HSE06 + SOC run on BiAlO3 (#26), valence-band holes finished: maximum PF/τ at 300 K = 9.5 ×10¹⁰ W/(m K² s), maximum PF/τ at 600 K = 27 ×10¹⁰ W/(m K² s), maximum PF/τ at 900 K = 45 ×10¹⁰ W/(m K² s)
DFT (r2SCAN) run on B2 ScAg (#221) finished: frequency of the highest phonon mode = 223 1/cm, ⟨ωph⟩ = 124 1/cm, Debye temperature from the mean lattice vibrational frequency = 238 K, largest gap in the vibrational density of states (VDOS) = 26 1/cm, phonon zero-point energy EZP = 23.1 meV per atom, specific heat at constant volume at 298 K = 0.315 J/(g K)
r2SCAN + SOC run on Ba2As6O11 (#1), electrons in the conduction band finished: Seebeck coefficient (1e+18 cm⁻³ doping, 300 K) = -695 μV/K, Seebeck coefficient (1e+19 cm⁻³ doping, 300 K) = -497 μV/K, Seebeck coefficient (1e+20 cm⁻³ doping, 300 K) = -298 μV/K, Seebeck coefficient (1e+21 cm⁻³ doping, 300 K) = -101 μV/K
DFT (r2SCAN) run on Y2S3 (#62), absolute temperature 600 K finished: a-axis lattice thermal conductivity of a single 100 nm grain = 1.4 W m-1 K-1, grain-interior phonon thermal conductivity parallel to b at 100 nm grain size = 2.1 W m-1 K-1, phonon thermal conductivity in the c direction inside one 100 nm grain = 1.4 W m-1 K-1
HSE06 + SOC run on CuIn2AsS2 (I-4m2), electrons finished: Seebeck coefficient (1e+18 cm⁻³ doping, 600 K) = -286 μV/K, Seebeck coefficient (1e+19 cm⁻³ doping, 600 K) = -121 μV/K
HSE06 + SOC run on Sr2SiS4 (#11), electrons in the conduction band finished: Seebeck coefficient (1e+18 cm⁻³ doping, 300 K) = -484 μV/K, Seebeck coefficient (1e+19 cm⁻³ doping, 300 K) = -288 μV/K, Seebeck coefficient (1e+20 cm⁻³ doping, 300 K) = -115 μV/K, Seebeck coefficient (1e+21 cm⁻³ doping, 300 K) = -33 μV/K
DFT (r2SCAN) run on Y2WO6 (#19) (remark: signs depend on the cell's orientation) finished: NLO coefficient d14 = -0.60 pm/V
r2SCAN and r2SCAN+rVV10 run on PbSe2 (#205) finished: high-frequency relative permittivity = 11.2, ionic permittivity = 13.0, optical index n = 3.35, optical birefringence = 0.000, reflectivity below the band gap = 0.292, electronic polarizability αe = 17.1 Å³ per formula unit
DFT (r2SCAN) run on Ca2AlSbO6 (P21/c) finished: rms vibrational amplitude of calcium along a single axis at T = 298 K = 0.077 Å, rms vibrational amplitude of aluminum along a single axis at T = 298 K = 0.059 Å, rms vibrational amplitude of antimony along a single axis at T = 298 K = 0.049 Å, rms vibrational amplitude of oxygen along a single axis at T = 298 K = 0.074 Å
HSE06 + SOC run on α-LiFeO2-type LiInO2, electrons in the conduction band finished: Seebeck coefficient (1e+18 cm⁻³ doping, 900 K) = -485 μV/K, Seebeck coefficient (1e+19 cm⁻³ doping, 900 K) = -290 μV/K, Seebeck coefficient (1e+20 cm⁻³ doping, 900 K) = -119 μV/K
r2SCAN+U run on Ba3Fe2O8 (#12) finished: convex hull distance ΔE_hull = 106 meV per atom, mass per unit volume = 5.33 g/cc
DFT (r2SCAN) run on BaSrGa4O8 (#44) finished: high-frequency relative permittivity = 3.26, ionic permittivity = 7.98, optical index n = 1.80, optical birefringence = 0.041, reflectivity below the band gap = 0.082, electronic polarizability αe = 21.0 Å³ per formula unit